Computed values

We ran DFT-PBEsol on ordered Mo0.75W0.25O3 (space group P1) and found that its computed energy band gap is 1.36 eV.
When O6RuSrTe (space group P312) (at 20 GPa) is calculated with DFT-r2SCAN, the computed energy band gap is 0.29 eV.
When CdHg2SnTe4 (space group I-4) is calculated with CAM-B3LYP, the computed energy band gap is 3.01 eV.
When PdO2 (space group P63mc) (+1.5% biaxial strain in the (0001) plane) is calculated with HSE06+D3(BJ), the computed energy band gap is 2.45 eV.